Computed values

formula & system & functional & remark & total IAO charge of the explicit outer hydration shell [e] \\
\hline
aqueous species Ru(NH₂OH)₂(H₂O)₄³⁺ & octahedral, doublet, ligand bound by 1 O on N and 1 amine N, protonated at O on N and amine N; ligand, in any protonation state: hydroxylamine & ωB97M-V/SMD//B3LYP-D4 with 12 explicit outer waters & - & 0.79 \\
[PdCl(OH)(H₂O)₂] in water & singlet with a square-planar ligand arrangement & ωB97M-V/SMD//B3LYP-D4 with 12 explicit outer waters & - & 0.05 \\
aqueous [VO2Cl2(OH)]²⁻ & trigonal bipyramidal, singlet & ωB97M-V/SMD//B3LYP-D4 with 12 explicit outer waters & - & -0.42 \\
[TeO₂(HO₂)(OH)₃]2- in aqueous media & octahedral, singlet, ligand bound by 1 O, protonated at O; ligand, in any protonation state: peroxide & ωB97M-V/SMD//B3LYP-D4 with 12 explicit outer waters & - & -0.57 \\
aqueous [Sn(C2H3N3)(H2O)3]²⁺ & seesaw, singlet, ligand bound by 1 ring N, protonated at ring N; ligand, in any protonation state: 1,2,4-triazole & ωB97M-V/SMD//B3LYP-D4 with 12 explicit outer waters & - & 0.50 \\
aqueous [VCl(OH)(H2O)4]⁺ & octahedral, triplet & ωB97M-V/SMD//B3LYP-D4 with 12 explicit outer waters & - & 0.43 \\
aqueous [HfCl2(OH)3(H2O)]⁻ & octahedral, singlet & ωB97M-V/SMD//B3LYP-D4 with 12 explicit outer waters & - & -0.20 \\
aqueous species Bi(C₂H₈NO)(OH)(H₂O)₅³⁺ & pentagonal bipyramidal, singlet, ligand bound by 1 alcohol OH, protonated at amine N and coordinated alcohol O; ligand, in any protonation state: ethanolamine & ωB97M-V/SMD//B3LYP-D4 with 12 explicit outer waters & - & 0.59 \\
[Ta(C₂H₄O₂)(OH)₃(H₂O)] in water & octahedral, singlet, ligand bound by 2 alcohol O; ligand, in any protonation state: ethylene glycol & ωB97M-V/SMD//B3LYP-D4 with 12 explicit outer waters & - & 0.05 \\
[Ga(C₂H₄NO₂)(OH)(H₂O)₃]⁺ in aqueous solution & octahedral, singlet, ligand bound by 1 amine N and 1 carboxyl O; ligand, in any protonation state: glycinate & ωB97M-V/SMD//B3LYP-D4 with 12 explicit outer waters & - & 0.25 \\
aqueous species Ga(NH₂OH)(H₂O)₅³⁺ & octahedral, singlet, ligand bound by 1 O on N, protonated at amine N; ligand, in any protonation state: hydroxylamine & ωB97M-V/SMD//B3LYP-D4 with 12 explicit outer waters & - & 0.85 \\
aqueous [TiCl(OH)(H2O)4]²⁺ & octahedral, singlet & ωB97M-V/SMD//B3LYP-D4 with 12 explicit outer waters & - & 0.86 \\
aqueous [IrCl4(H2O)2]⁻ & octahedral, singlet & ωB97M-V/SMD//B3LYP-D4 with 12 explicit outer waters & - & -0.02 \\
aqueous [Sn(H3SiO4)(H2O)3]⁺ & seesaw, singlet, ligand bound by 1 O, protonated at O ×3; ligand, in any protonation state: silicate & ωB97M-V/SMD//B3LYP-D4 with 12 explicit outer waters & - & 0.47 \\
[Ti(C₂H₄NO₂)(OH)₃(H₂O)] in water & octahedral, singlet, ligand bound by 1 amine N and 1 carboxyl O; ligand, in any protonation state: glycinate & ωB97M-V/SMD//B3LYP-D4 with 12 explicit outer waters & - & 0.06 \\
[Al(C₃H₇NO₂)(OH)(H₂O)₄]²⁺ complex in water & octahedral, singlet, ligand bound by 1 carboxyl O, protonated at amine N; ligand, in any protonation state: β-alaninate & ωB97M-V/SMD//B3LYP-D4 with 12 explicit outer waters & - & 0.49 \\
[Ru(CH₃N₅)₂(OH)₂(H₂O)₂]⁺ in aqueous solution & octahedral, doublet, ligand bound by 2 ring N, protonated at ring N ×2; ligand, in any protonation state: 5-aminotetrazolate & ωB97M-V/SMD//B3LYP-D4 with 12 explicit outer waters & - & 0.17 \\
[Fe(NO₃)₂(H₂O)₄]⁺ in aqueous solution & octahedral, sextet, ligand bound by 2 O; ligand, in any protonation state: nitrate & ωB97M-V/SMD//B3LYP-D4 with 12 explicit outer waters & - & 0.56 \\
aqueous [TiO(C2H4NO2)(OH)2(H2O)]⁻ & octahedral, singlet, ligand bound by 1 amine N and 1 carboxyl O; ligand, in any protonation state: glycinate & ωB97M-V/SMD//B3LYP-D4 with 12 explicit outer waters & - & -0.30 \\
[Ca(NO₃)(H₂O)₆]⁺ in aqueous solution & dodecahedral, singlet, ligand bound by 2 O; ligand, in any protonation state: nitrate & ωB97M-V/SMD//B3LYP-D4 with 12 explicit outer waters & - & 0.43 \\
aqueous [Ni(C₂O₄)(OH)(H₂O)₃]⁻ ion & octahedral, triplet, ligand bound by 2 carboxyl O; ligand, in any protonation state: oxalate & ωB97M-V/SMD//B3LYP-D4 with 12 explicit outer waters & - & -0.31 \\
[Pd(C₂H₈N₂)(H₂O)₂]²⁺ complex in water & square planar, singlet, ligand bound by 2 amine N; ligand, in any protonation state: ethylenediamine & ωB97M-V/SMD//B3LYP-D4 with 12 explicit outer waters & a structure keeps a stray imaginary mode & 0.41 \\
aqueous [Hf(C4H4O6)(H2O)6]²⁺ & square antiprismatic, singlet, ligand bound by 1 alcohol O and 1 carboxyl O, protonated at alcohol O and carboxyl O; ligand, in any protonation state: L-tartrate & ωB97M-V/SMD//B3LYP-D4 with 12 explicit outer waters & - & 0.71 \\
aqueous species Mn(NH₃)₂(H₂O)₄³⁺ & octahedron, 2S+1 = 5 & ωB97M-V/SMD//B3LYP-D4 with 12 explicit outer waters & - & 0.68 \\